Si₂CN₄ in Aea2, no. 41, substitutional arsenic on the carbon site (AsC) by DFT-HSE06 (remark: this charge state isn't settled) => closest arsenic–nitrogen distance, charge state +1 1.64 Å, As off-site displacement, q = +1 0.65 Å, closest arsenic–nitrogen distance, charge state 0 1.67 Å, As off-site displacement, q = 0 0.70 Å, closest arsenic–nitrogen distance, charge state -1 1.71 Å, As off-site displacement, q = -1 0.79 Å
Si2ON2 in Cmc21, As on N's site by DD-RSH-CAM => closest arsenic–nitrogen distance, charge state +4 2.02 Å, As off-site displacement, q = +4 3.19 Å, closest arsenic–nitrogen distance, charge state +3 2.08 Å, As off-site displacement, q = +3 1.57 Å, closest arsenic–nitrogen distance, charge state +2 2.10 Å, As off-site displacement, q = +2 1.49 Å
InAl7N8 in Cm, As on Al's site, an ordered alloy, on the 2a site with 4 N neighbours at a mean 1.91 Å by DD-RSH-CAM => closest arsenic–nitrogen distance, charge state +2 1.80 Å, As off-site displacement, q = +2 0.00 Å, closest arsenic–nitrogen distance, charge state 0 1.92 Å, As off-site displacement, q = 0 0.11 Å, closest arsenic–nitrogen distance, charge state -1 1.94 Å, As off-site displacement, q = -1 0.42 Å
YAl₃N₄ in Cm, no. 8, substitutional arsenic on the aluminum site (AsAl), ordered alloy, Wyckoff position 2a, coordinated by 4 N at an average distance of 1.96 Å by DFT-HSE06 => closest arsenic–nitrogen distance, charge state +2 1.81 Å, As off-site displacement, q = +2 0.12 Å, closest arsenic–nitrogen distance, charge state 0 1.87 Å, As off-site displacement, q = 0 0.22 Å, closest arsenic–nitrogen distance, charge state -2 2.06 Å, As off-site displacement, q = -2 0.50 Å
2H-AlN, substitutional arsenic on the aluminum site (AsAl) by DD-RSH-CAM => closest arsenic–nitrogen distance, charge state -4 2.06 Å, As off-site displacement, q = -4 0.73 Å
beta-Si3N4 in P63/m, As on Si's site by DFT-r2SCAN (remark: this charge state isn't settled) => closest arsenic–nitrogen distance, charge state -5 2.01 Å, As off-site displacement, q = -5 2.38 Å
h-BN, substitutional arsenic on the boron site (AsB) by DD-RSH-CAM => closest arsenic–nitrogen distance, charge state -2 1.85 Å, As off-site displacement, q = -2 1.06 Å
ScAl₇N₈ in Cm, no. 8, arsenic interstitial (Asᵢ), atomically ordered alloy by DFT-HSE06 => closest arsenic–nitrogen distance, charge state +5 1.78 Å, closest arsenic–nitrogen distance, charge state +3 1.82 Å, closest arsenic–nitrogen distance, charge state +1 1.74 Å, closest arsenic–nitrogen distance, charge state 0 1.80 Å, closest arsenic–nitrogen distance, charge state -1 1.90 Å
Al₇BN₈ in Cm, no. 8, substitutional arsenic on the boron site (AsB), atomically ordered alloy by DFT-r2SCAN => closest arsenic–nitrogen distance, charge state +2 1.82 Å, As off-site displacement, q = +2 0.05 Å, closest arsenic–nitrogen distance, charge state 0 1.91 Å, As off-site displacement, q = 0 0.07 Å, closest arsenic–nitrogen distance, charge state -2 1.97 Å, As off-site displacement, q = -2 0.40 Å
anosovite-type Ta₃N₅, substitutional arsenic on the tantalum site (AsTa), 8f position, CN = 6 (N), average neighbour distance 2.09 Å by DD-RSH-CAM (remark: this charge state isn't settled) => closest arsenic–nitrogen distance, charge state +4 1.73 Å, As off-site displacement, q = +4 0.73 Å, closest arsenic–nitrogen distance, charge state +3 1.80 Å, As off-site displacement, q = +3 0.55 Å, closest arsenic–nitrogen distance, charge state 0 1.79 Å, As off-site displacement, q = 0 0.18 Å